{"formula": "Ti2AgAl3", "sg": "P3m1", "xc": "PET-OMAD-S (machine-learned potential)", "remark": "without LO-TO splitting", "ω_max(Γ) [1/cm]": 319}